Calculated properties

wurtzite GaN (space group P63mc), Ca on Ga's site next to F on N's site, charge -1, atom: N with 3 Ga at 1.87 to 1.90 Å and 1 Ca at 2.26 Å, 2.3 Å from the defect; r2SCAN; Bader charge of N (ground state): -1.65 e; change in the Bader charge of N (from the perfect crystal): -0.04 e
TiN(111), with a full layer of NH in the places of the next N, N atom (in C6H18N3Ti; bonded to 2 H and Ti) of the adsorbed product of the step N-Ti(NEtMe)3* + NH3 → N-Ti(NH2)(NEtMe)2* + HNEtMe (earlier: Ti(NEtMe)4 binds at N-H and loses NEtMe as HNEtMe), coverage 1.08 per nm²; r²SCAN on r²SCAN+rVV10 geometries (remark: an idealized termination; the product may have lower forms); Bader charge of N (ground state): -1.33 e
pristine (0001) facet of β-phase Si3N4, surface N atom (bonded to 2 Si, and to Si of the adsorbate; 0.3 Å below the adsorbate-free surface's top heavy atom) beside reacted SiH3(NMe2) (split into C2H8NSi (on N and Si) and H (on Si)), coverage 0.67 per nm²; r²SCAN on r²SCAN+rVV10 geometries (remark: the surface is metastable, as it has a lower form; other products may be lower); Bader charge of N (ground state): -2.31 e; Bader charge of N (with the core hole, counting its charge): -1.73 e
Si(100)-(2×1):F with F–Si–Si–F dimers, N atom (bonded to 2 C and Zr; one of 3 alike) of intact adsorbed Zr(NMe2)4, coverage 0.85 per nm²; r²SCAN on r²SCAN+rVV10 geometries (remark: at best metastable, as a reacted form is lower); Bader charge of N (ground state): -1.29 e; Bader charge of N (with the core hole, counting its charge): -1.21 e; adsorbate's gain of Bader electrons with the core hole (which overstates the charge transfer): 0.14; range of the initial-state N 1s shifts over the like atoms (highest less lowest): 0.18 eV
bare Ir(111), N atom (in C2H6N; bonded to 2 C, and to 2 Ir of the surface) of the adsorbed product of the step Ti(NMe2)3* → Ti(NMe2)2* + NMe2* (earlier: Ti(NMe2)4 dissociates at its bond to NMe2), coverage 0.98 per nm²; r²SCAN on r²SCAN+rVV10 geometries (remark: the product may have lower forms); Bader charge of N (ground state): -1.00 e; Bader charge of N (with the core hole, counting its charge): -1.10 e; adsorbate's gain of Bader electrons with the core hole (which overstates the charge transfer): 0.79